Calculated properties

We ran RPBE on r2SCAN geometries on Ge migration by the vacancy mechanism in HfN (Fm-3m) (on Hf's site, paired with a vacancy of Hf) (remark: the same calculation in r2SCAN missed its lab check) and found that its activation energy of diffusion at a fixed vacancy concentration is 2.98 eV.
We ran ωB97X-D3(BJ) on gaseous Pt(CH3CH(CH3)O)(CH3)(cod) (cod: 1,5-cyclooctadiene) and found that its net dipole moment is 4.15 D.
We ran DFT (r2SCAN) on an O atom (bonded to 2 In and 2 Zn; 3.24 Å from the defect) at an O vacancy holding one H (charge -1; as H on metal; the missing O was bonded to 4 Zn; nearest metals Zn at 1.7 Å, Zn at 1.7 Å, Zn at 1.9 Å, Zn at 2.3 Å and Zn at 3.2 Å) in a-InZnO (In:Zn = 1:2) (remark: not checked against measurements; a learned potential made the glass; it may ionize in a larger cell; metals trap two of the electrons, and in HSE06 such forms are almost never as stable as charge +1; without the cell's charged background, about 0.2 eV higher per unit of positive charge; with the core hole its sign may differ) and found that its initial-state O 1s binding energy relative to the average for oxygen in the defect-free film is 0.26 eV and its ΔEB(O 1s, initial state) with respect to the same site in the defect-free cell is 0.23 eV.
When the cleavage of adsorbed SiHCl3 to adsorbed SiHCl2 plus adsorbed Cl on Ru/Si-terminated CsCl-type RuSi(110) precovered to 6.2 CO per nm² (periodic surface cell of 0.97 square nanometres) is calculated with RPBE//rev-vdW-DF2 (remark: DFT didn't follow the whole path; the clean surface's value is doubtful), the transition-state destabilisation relative to the clean surface, both energies referenced to the gas (positive = less stable) is 1.09 eV.
When a free-standing (001) slab of polar orthorhombic (Pca21) ZrO2 with 6 cation layers (polarization along the c axis, 1×2 cell, 2 added OH⁻ ions on the positive face and 2 added H⁺ ions on the negative face, 1 Nb_Zr with 1 N_O in the 53 Å² cell, dopants in the outer cation layer of the negative polar surface) is calculated with r2SCAN+rVV10 (remark: not checked against measurements), the smallest Nb-to-N distance r_min is 3.89 Å and the change in bond vectors far from the dopant atoms (mean) is 0.00 Å.
When an O atom (bonded to 1 In and 2 Ga; 3.26 Å from the defect) at interstitial H (charge -1; as a hydroxyl; nearest metals Ga at 2.7 Å, Ga at 2.7 Å, In at 2.8 Å, In at 2.8 Å and Ga at 3.2 Å) in a-InGaO (In:Ga = 3:1) is calculated with HSE06 on r2SCAN geometries (remark: such values missed their lab check; a learned potential made the glass; metals trap two of the electrons, and in HSE06 such forms are almost never as stable as charge +1; includes a lasting rearrangement of the glass), the C_Q(¹⁷O) is 4.63 MHz.
We ran DFT (r2SCAN) on manganese impurity atoms dissolved in hexagonal N1 Nb1 (P-6m2) (Δμi ≤ 0 and vacancy E_f ≥ 0 as the only bounds on the rich limits, no limits from other compounds) (remark: not checked against measurements) and found that its activation energy for interstitial diffusion at equilibrium under Nb-rich conditions, referenced to the most stable site is 7.91 eV and its activation energy for interstitial diffusion at equilibrium under N-rich conditions, referenced to the most stable site is 10.56 eV.
We ran transition-state theory with Eckart tunneling on PW6B95-D3(BJ)//ωB97X-D3(BJ) on the gas-phase reaction of IrCl(CO)3 with CH3CH2I giving the oxidative-addition product Ir(C2H5)ClI(CO)3 (remark: the same calculation in ωB97M-V missed its lab check on rates; may be far slower at low pressure; backside and radical paths weren't searched) and found that its decadic logarithm of the reaction rate constant in cm³ per molecule per second at 100 °C in the high-pressure limit is -34.6, its decadic logarithm of the reaction rate constant in cm³ per molecule per second at 200 °C in the high-pressure limit is -30.5, its decadic logarithm of the reaction rate constant in cm³ per molecule per second at 300 °C in the high-pressure limit is -27.8 and its decadic logarithm of the reaction rate constant in cm³ per molecule per second at 400 °C in the high-pressure limit is -25.9.
We ran optB86b-vdW on r2SCAN geometries on Ta diffusion via vacancies in hexagonal N1 V1 (P-6m2) (occupying the V lattice site, associated with a missing V atom) (remark: the same calculation in r2SCAN missed its lab check) and found that its activation energy of diffusion at a fixed vacancy concentration is 2.55 eV.
We ran r2SCAN+rVV10 on r2SCAN geometries on the recoil ejection of AlF from the surface of rearranged form of amorphous Al2O3 with OH, then modified (OH replaced by F: 5.4 per nm²) (kick along the outward normal to the group AlF as a whole, which has 2 Al-O and 2 Al-F bonds to the surface and whose Al lies 1.39 Å below the highest atom, 1.11 nm² cell at 0 K) (remark: not checked against measurements; a learned potential made the glass) and found that its frozen-geometry removal energy E_rem of neutral AlF is 12.99 eV.
We ran DFT (r2SCAN) on Li on Ta's site in Ta2AlC (P63/mmc) (remark: not checked against measurements) and found that its heat of solution of lithium (references: bulk Li and bulk Ta) is 1.45 eV.
When Mg at an interstitial site (Mg_i) in rhombohedral Ga1 In1 O4 Zn1 (R3m) (ordered host, 1×10²⁰ defects per cm³ in charge state +2, excluding free-carrier scattering) is calculated with r2SCAN + T-matrix and Boltzmann transport (remark: this method missed its lab check on dopants that give free carriers; the defect's scattering is probably a little low; the real, disordered material conducts heat much less well), the mean phonon-defect scattering rate τ⁻¹ at a frequency of 0.5 THz is 0.035 ns⁻¹, the mean phonon-defect scattering rate τ⁻¹ at a frequency of 1 THz is 0.53 ns⁻¹, the mean phonon-defect scattering rate τ⁻¹ at a frequency of 1.5 THz is 3.6 ns⁻¹ and the mean phonon-defect scattering rate τ⁻¹ at a frequency of 2 THz is 11 ns⁻¹.
We ran HISS on Mg on Hf's site next to a vacancy of O in monoclinic HfO2 (P21/c) (on the O site with 3 Hf neighbours at a mean 2.08 Å, net spin 0 μB at charge +2 and 1 μB at charge +1) (remark: one charge is never the lowest (negative U)) and found that its mass-weighted structural difference ΔQ = (Σ mi ΔR_i²)^½ between charge states +2 and +1 is 5.22 amu^½ Å and its ΔR_max between charge states +2 and +1 is 0.77 Å.
When a C atom (in C3H9Si; bonded to 3 H and Si; one of 3 alike) of reacted SiMe3Cl (split into C3H9Si (on O) and Cl (on La)) on hydroxylated (0001) surface of hexagonal La2O3 with 10.0 OH groups per nm² (θ = 0.83 nm⁻²) is calculated with r2SCAN on r2SCAN+rVV10 geometries (remark: one of several forms of this termination; the surface is metastable, as it has a lower form; other products may be lower), the net Bader charge of the carbon atom in the ground state is -0.75 e and the range (max − min) of C 1s shifts over like atoms in the initial-state approximation is 0.26 eV.
When an In atom (bonded to 5 O; 2.66 Å from the defect) at an O vacancy (charge +2; the missing O was bonded to 1 In and 3 Zn; nearest metals Zn at 1.8 Å, Zn at 2.0 Å, In at 2.7 Å, Zn at 2.7 Å and In at 3.3 Å) in a-InZnO (In:Zn = 2:1) is calculated with DFT (r2SCAN) (remark: not checked against measurements; a learned potential made the glass; without the cell's charged background, about 0.2 eV higher per unit of positive charge; with the core hole its sign may differ), the initial-state In 1s binding energy relative to the average for indium in the defect-free film is 0.58 eV and the ΔEB(In 1s, initial state) with respect to the same site in the defect-free cell is 0.41 eV.
When Pt on Al's site in wurtzite AlN (P63mc) (charge -3, Pt relaxed off the site) is calculated with PBEsol (partly with r2SCAN force constants) + T-matrix (remark: not checked against measurements; the defect's scattering is probably a little low; a charged defect's resonance can depend on the cell's size), the lowest resonant phonon-scattering frequency, sharp or broad, from the scattering phase shifts is 1.8 THz.
When Fe single atom on defective free-standing 1H-MoSe2 monolayer with a seven-atom vacancy (1 Mo + its 6 Se neighbours) (adsorption site, 74-atom periodic sheet) is calculated with HSE06+rVV10 on r2SCAN+rVV10 geometries, the highest occupied eigenvalue aligned to the electrostatic vacuum potential on the atom's side is -5.70 eV and the lowest unoccupied eigenvalue aligned to the electrostatic vacuum potential on the atom's side is -5.14 eV.
We ran r2SCAN+rVV10 with HSE06 band edges on Ge on Te's site in zinc-blende CdTe (F-43m) (in the growth that favours it most, with chemical potentials relative to the elements of 0 eV for Ge and -1.03 eV for Te) (remark: an unsure finite-size correction; not checked against measurements) and found that its charge-state +4 formation energy (EF at the VB maximum) is 1.71 eV.
We ran HSE06-D3(BJ) on r2SCAN+rVV10 geometries on a WSe2/CuBiP2Se6 heterostructure (monolayer on polar monolayer) (2×2 on 1×1 supercell, polar layer strained to match, polarization pointing away from WSe2, which sits on the Cu-free side) (remark: not checked against measurements) and found that its V(top vacuum) − V(bottom vacuum) is -0.266 V.
We ran transition-state theory on RPBE//r2SCAN+rVV10 on the reaction O-VOCl2* + H → O-VOCl* + HCl (ligand's removal by a hydrogen atom; following O-H* + VOCl3 → O-VOCl2* + HCl; the grafted V is bonded to one O of the surface) on α-cristobalite SiO2(101) with 4.9 single silanols per nm² (1.63 nm² cell) (remark: not checked against measurements) and found that its log10 of the number of barrier crossings per second per free site from the gas at 1 Torr, 100 °C is 4.7, its log10 of the number of barrier crossings per second per free site from the gas at 1 Torr, 200 °C is 5.0, its log10 of the number of barrier crossings per second per free site from the gas at 1 Torr, 300 °C is 5.3 and its log10 of the number of barrier crossings per second per free site from the gas at 1 Torr, 400 °C is 5.4.
When Hf-doped layered hexagonal AlN with charge-compensating cation vacancies (Hf on 6.25%, vacancies on 2.08% of cation sites), layers held flat (Al44Hf3N48 SQS supercell, one configuration, coherent with wurtzite (0001) at +3% biaxial strain) is calculated with DFT (PBEsol) (remark: not checked against measurements), the relative energy with respect to the wurtzite film is 133.8 meV per formula unit.
We ran r2SCAN+rVV10 on the band of the Hf-Cl stretch of Cl bonded to Hf (2 modes per cell) at the reacting site after the step O-H* + HfCl4 → O-HfCl3* + HCl on (001) facet of monoclinic ZrO2 hydroxylated to 7.5 bridging OH sites per nm² (slab model with a cell area of 1.1 nm²) (remark: the product may have lower forms) and found that its mean length of the bonds involved in the stretch is 2.398 Å and its bond-parallel Cartesian force constant k∥ between the two bonded atoms is 9.1 eV/Å².
We ran DFT (r2SCAN) on an O atom (bonded to 1 In and 2 Ga; 2.93 Å from the defect) at interstitial H (charge -1; as a hydroxyl; nearest metals Ga at 2.4 Å, Ga at 2.6 Å, Ga at 2.6 Å, In at 2.7 Å and In at 3.4 Å) in a-InGaO (In:Ga = 1:1) (remark: such values missed their lab check; a learned potential made the glass; metals trap two of the electrons, and in HSE06 such forms are almost never as stable as charge +1) and found that its C_Q(¹⁷O) is 4.31 MHz and its quadrupolar asymmetry is 0.40.
We ran LDA on r2SCAN+rVV10 geometries on a shorted metal-ferroelectric-metal structure of Pca2_1 Hf0.5Zr0.5O2(001) with Mo(110) as top and bottom electrodes (8-cation-plane ordered-alloy film, bcc Mo electrodes strained to the film's in-plane lattice, abrupt monodomain model, P referenced to cubic fluorite, top electrode's interfacial plane replaced by Al, polarization directed toward the top interface) (remark: not checked against measurements) and found that its out-of-plane internal field E_int in the film (positive if parallel to the polarization) is -4.4 MV/cm.